First-principles data

r2SCAN+rVV10 run on MgAl2Te3Se (space group Aem2, No. 39), (1 0 0) surface plane finished: E_surf = 0.5 J/m²